r2SCAN predicts that the neutral antimony vacancy (VSb) in La10In3Sb3 (lanthanum indium antimonide) (space group P-62m, #189) (supercell of 32 atoms) has an electronic DOS in a window of about ±0.4 eV centered on the Fermi energy of 1.107 states/eV per atom.
LDA predicts that Mg3Al2SiO8 (space group Cm) has a theoretical E_g of 3.49 eV.
r2SCAN gives Y2RhAl4Ge2 (space group I4/mmm) a lattice parameter along the a axis of 4.187 Å, a unit-cell edge length c of 19.59 Å, a volumetric mass density of 5.164 g cm⁻³, a mean nearest-neighbor separation of 2.663 Å and a shortest interatomic contact of 2.484 Å.
r2SCAN predicts that the neutral antimony vacancy (VSb) (site 2 of 2) in ScBiSb2Te6 (space group Cm, #8) (30-atom cell, μ_i = μ_i(pure element)) (remark: doubtful: it includes the strain energy of another functional's geometry) has a formation energy E_f of 1.54 eV.
DD-RSH-CAM predicts that InGeBr3 (space group P-1, #2) has a theoretical largest gap near E_F of 2.373 eV and a theoretical E_gap (HOMO-LUMO) of 2.373 eV.
SOGGA gives the Nb-V-Ni compound NbV5Ni2 (space group P-4m2, #115) an electronic DOS in a window of about ±0.4 eV centered on the Fermi energy of 1.301 states/eV per atom and a mixing enthalpy with respect to Pm-3n V3Ni and Pm-3n Nb3Ni of 30.99 meV/atom.
HSE06+D3(BJ) predicts that VSn2S2Se4 (space group Cm, #8) has a net magnetic moment μ of 0.11 Bohr magnetons per atom.
r2SCAN gives a (110) film of MgZrAg (about 12 Å thick (on the ordered crystal's own axes), with Zn for the outermost Ag) a vacuum work function of 4.04 eV.
HSE06 predicts that InAlPAs(010) (space group Cm, #8) (t_film = 6.1 Å) has an electron affinity χ of 4.59 eV.
MACE-MPA-0 (machine-learned potential) gives a niobium substitutional on aluminum (NbAl) (next to 1 N) in Al6C3N2 (space group R-3m, #166) (1/24 substitution) a substitution energy E_sub of 1.66 eV.
r²SCAN+D3(BJ) gives a 2D sheet of Sn3Ge2S2Se8 (space group Cm, #8) (1-layer-thick film) a ΔE_f of -0.26 eV/atom.
MACE-MPA-0 (machine-learned potential) gives a neutral gold-on-tin antisite defect (AuSn) in U-Au-Sn compound U3Au3Sn4 (space group I-43d, #220) (40-atom cell, μ_i = μ_i(pure element)) (remark: not the ground state) a formation energy E_f of 0.38 eV.